Simulation summary

optB86b-vdW predicts that a bilayer of SnSSe (S-Sn-Se from the bottom) on ZrSe2 in AbC AcB stacking (sites lettered from the bottom, anions in capitals, strained to a common lattice) (remark: not checked against measurements; rough, as the gap is nearly or fully closed) has an electrostatic potential of the top vacuum region relative to the bottom one of 337.9 mV, an interlayer shear frequency ωS in the rigid-layer model of 16.9 cm^-1 and a rigid-layer compressional mode frequency of 31.6 cm^-1.